DFT results

| compound | theory | result |
|---|---|---|
| Sn substituting for Ge in plane 2 at the interface of amorphous Ti$_{0.33}$(Si,Ge)0.67 on Si$_{0.5}$Ge$_{0.5}$ (site 4, with 1 Ti, 3 Ge and 1 Si neighbors, sample 4) | r2SCAN (VASP, relaxed) | segregation energy from the bulk -0.0111 eV; shift of the electron barrier -0.0131 eV; volume added by the dopant 6.19 Å³ |
| oxygen adsorbed on a single atomic layer of beryllium on ruthenium (0001) subjected to -4.5% strain | PET-MAD (a learned potential) | O adsorption energy at 1/4 ML -6.02 eV; O adsorption energy from 1/4 to 1/2 ML -5.58 eV; O adsorption energy from 1/2 to 1 ML -6.52 eV; upright O vibration at 1/4 ML 537 cm⁻¹ |
| O$_{2}$ on Os(0001) in the presence of 1/2 ML of O adatoms | PET-MAD (a learned potential) | O2 dissociation barrier 0.00 eV; O2 dissociative adsorption energy -5.42 eV |
| B hopping along O-Si⁴⁺-O in amorphous SiO2, model D (around 18: Si-O-Si 116° and 148°) | PET-MAD (a learned potential) | energy change in the hop 1.22 eV; migration barrier 2.35 eV |
| boron impurity occupying silicon site 1 in plane 2, surrounded by 4 Si, at an amorphous Ti$_{0.50}$Si$_{0.50}$ contact on silicon (sample 14) | r2SCAN (VASP, relaxed) | segregation energy from the bulk -0.651 eV; shift of the electron barrier 0.161 eV; volume added by the dopant -5.61 Å³ |
| Se for Ge in the film (site 17, with 5 Ti, 1 Ge and 3 Si as neighbours) at a contact of amorphous Ti0.50(Si,Ge)0.50 on Si0.5Ge0.5, wide sample 3 | a tunnelling model on r2SCAN (VASP, unrelaxed) | log10 of the contact resistivity in Ω cm² -9.00 |
| Σ3(111) GB in pure Mo | LDA (CP2K, on a learned potential's structure) | specific resistance 0.7709 fΩ m² |
| a Σ9(114) grain boundary in Cu with S for its roomy atom and its tight atom taken out | LDA (SIESTA, on a learned potential's structure, single-ζ) | specific resistance 0.5092 fΩ m² |